DFT results

Within RPBE//rev-vdW-DF2, the reaction CH2NH* → CHNH* + H* on Al-terminated Al3Ti(110) is found to have an activation barrier from the adsorbed reactant of 0.74 eV and an energy of the transition state relative to the gas-phase reactant of -0.07 eV.

Within r2SCAN meta-GGA, Cu hopping between interstitial positions in sinoite (disilicon dinitride oxide) (path: the lowest for long-range travel along one line, charge +1) (remark: a rival form or path lies close; not checked against measurements) is found to have a migration barrier at a hydrostatic volume change of -1.5% of 0.337 eV, a migration barrier at a hydrostatic volume change of +1.5% of 0.173 eV, a migration barrier at -2% biaxial strain in the (001) plane of 0.501 eV, a migration barrier at -1% strain under uniaxial stress along [100] of 0.258 eV and a migration barrier at +1% strain under uniaxial stress along [100] of 0.238 eV.